Calculated properties

- N on O's site in amorphous In-Ga-Zn oxide (In:Ga:Zn = 1:3:2), mean over sites: DFT-r2SCAN (remark: a learned potential made the glass; not checked against measurements, and a related check on crystals missed; the RPA puts such levels lower in energy) (1+/1-) level's depth below the conduction band minimum 0.98 eV
- bare (110)-oriented molybdenum surface, C atom (bonded to 3 H and N; one of 6 alike) of intact adsorbed HfCp(NMe2)3, surface concentration Γ = 0.89 nm⁻²: RPBE ΔSCF on r2SCAN+rVV10 geometries (remark: not checked against measurements) C 1s core-electron binding energy shift (ΔCEBE) from C attached to 3 H and one N in gaseous CpHf[N(CH3)2]3, with the surface's pre-adsorption work function φ added -0.49 eV
- diamond cubic Si (Fd-3m), S on Si's site next to interstitial Ni, net spin 1 μB at charge +1 and 0 μB at charge 0, in a metastable form at charge +1: DFT-HSE06 (remark: it has rearranged away from the named sites; such energies were too low in their lab check) vertical transition energy for radiative electron capture, initial charge state +1 0.41 eV, E_opt (vertical), electron photoionization to the conduction band from charge 0 0.84 eV, vertical luminescence energy for valence-band hole capture, initial defect charge 0 0.30 eV, vertical photoionisation energy for hole release from charge state +1 0.73 eV
- the gas-phase dissociative electron attachment e⁻ + Hf(NMe2)2(OMe) → Hf(NMe2)(OMe) + NMe2⁻: PBE0-D3(BJ)//ωB97X-D3(BJ) (remark: not checked against measurements) 0 K thermochemical limit for the reaction 3.36 eV